First-principles data

| crystal | system | method | remark | potential energy (relative to the slab at rest and the projectile far away) [eV] |
|---|---|---|---|---|
| (2×1)-reconstructed silicon (100) surface with one hydrogen atom bonded to each dimer atom | one impact of a neutral 5 eV H atom, θ = 0°, impact point 0.1 Å from the uppermost Si atom, impact parameter 0.58 Å to an H at +1.4 Å and 0.10 Å to an Si at 0 Å relative to the top, T$_{s}$ = 0 K, at the instant of maximum projectile force | r2SCAN+rVV10 on r2SCAN geometries | not checked against measurements; one trajectory, not a mean | 2.52 |